Computed values

Calculations on a vacant nitrogen site adjacent to a titanium dopant on a silicon site (Va_N–Ti_Si) in beta-trisilicon tetranitride (P63/m) (N site in a shell of 3 Si, mean radius 1.73 Å, charge states -1 and -2 with net moments of 0 μB and 1 μB respectively, the -2 state being metastable) with DD-r2SCAN (remark: such values missed their lab check) yield a relaxation energy (charge -1, from the geometry of charge -2) of 0.66 eV, a Huang Rhys factor (charge -1, from the geometry of charge -2) of 9.0, an effective phonon energy (charge -1, along the -1/-2 configuration coordinate) of 62 meV, a relaxation energy (charge -2, from the geometry of charge -1) of 0.67 eV, a Huang Rhys factor (charge -2, from the geometry of charge -1) of 9.3 and an effective phonon energy (charge -2, along the -1/-2 configuration coordinate) of 61 meV.
Calculations on a silicon dopant on a lanthanum site (Si_La) in hexagonal lanthanum sesquioxide (spin-polarized, total moment 1 μB at charge state 0 and 0 μB at charge state -1, not the lowest-energy structure but a metastable one at charge state 0) with HISS (remark: one charge is never the lowest (negative U); such values missed their lab check) yield a relaxation energy (charge 0, from the geometry of charge -1) of 1.47 eV, a Huang Rhys factor (charge 0, from the geometry of charge -1) of 41, an effective phonon energy (charge 0, along the 0/-1 configuration coordinate) of 32 meV, a relaxation energy (charge -1, from the geometry of charge 0) of 1.42 eV, a Huang Rhys factor (charge -1, from the geometry of charge 0) of 38 and an effective phonon energy (charge -1, along the 0/-1 configuration coordinate) of 33 meV.
Calculations on a vacant carbon site adjacent to a phosphorus dopant on a carbon site (Va_C–P_C) in 4H-carborundum (both on k sites of C, spin moment 0 μB in charge state +3 and 1 μB in charge state +2) with r²SCAN (remark: the pair isn't bound at some charges; such values missed their lab check) yield a relaxation energy (charge +3, from the geometry of charge +2) of 0.51 eV, a Huang Rhys factor (charge +3, from the geometry of charge +2) of 12, an effective phonon energy (charge +3, along the +3/+2 configuration coordinate) of 38 meV, a relaxation energy (charge +2, from the geometry of charge +3) of 0.53 eV, a Huang Rhys factor (charge +2, from the geometry of charge +3) of 12 and an effective phonon energy (charge +2, along the +3/+2 configuration coordinate) of 39 meV.
With DD-r2SCAN, we obtain for a vacant zinc site (Va_Zn) in zinc-blende ZnSe (net spin moment: 1 μB for charge +1, 0 μB for charge 0) (remark: the same atoms are lower as another defect; from an extrapolated curve; such values missed their lab check) a relaxation energy (charge +1, from the geometry of charge 0) of 0.24 eV and a Huang Rhys factor (charge +1, from the geometry of charge 0) of 19.
With DD-r2SCAN, we obtain for a hydrogen interstitial adjacent to a lithium dopant on a gallium site (H_i–Li_Ga) in beta-gallium sesquioxide (Ga site with 4 O ligands, mean bond length 1.84 Å, net spin moment 2 μB when the charge is +1 and 1 μB when it is 0) (remark: such values missed their lab check) a relaxation energy (charge +1, from the geometry of charge 0) of 1.30 eV, a Huang Rhys factor (charge +1, from the geometry of charge 0) of 30, an effective phonon energy (charge +1, along the +1/0 configuration coordinate) of 38 meV, a relaxation energy (charge 0, from the geometry of charge +1) of 1.46 eV, a Huang Rhys factor (charge 0, from the geometry of charge +1) of 30 and an effective phonon energy (charge 0, along the +1/0 configuration coordinate) of 43 meV.
Calculations on a technetium dopant on a tin site (Tc_Sn) in rutile tin(IV) oxide (P42/mnm) (net spin moment: 1 μB for charge +2, 2 μB for charge +1) with HSE (remark: such values missed their lab check) yield a relaxation energy (charge +2, from the geometry of charge +1) of 0.78 eV, a Huang Rhys factor (charge +2, from the geometry of charge +1) of 14, an effective phonon energy (charge +2, along the +2/+1 configuration coordinate) of 47 meV, a relaxation energy (charge +1, from the geometry of charge +2) of 0.77 eV, a Huang Rhys factor (charge +1, from the geometry of charge +2) of 14 and an effective phonon energy (charge +1, along the +2/+1 configuration coordinate) of 47 meV.
With DD-r2SCAN, we obtain for a tungsten dopant on a titanium site (W_Ti) in rutile titanium(IV) oxide (net spin moment: 0 μB for charge +2, 1 μB for charge +1) (remark: depends on the cell's size; from an extrapolated curve; such values missed their lab check) a relaxation energy (charge +1, from the geometry of charge +2) of 0.92 eV and a Huang Rhys factor (charge +1, from the geometry of charge +2) of 27.
With HISS, we obtain for a vacant oxygen site adjacent to a carbon dopant on a silicon site (Va_O–C_Si) in low quartz (silicon(IV) oxide) (spin-polarized, total moment 1 μB at charge state +1 and 0 μB at charge state 0, not the lowest-energy structure but a metastable one at charge state 0) (remark: one charge is never the lowest (negative U); such values missed their lab check) a relaxation energy (charge +1, from the geometry of charge 0) of 3.75 eV and a relaxation energy (charge 0, from the geometry of charge +1) of 3.21 eV.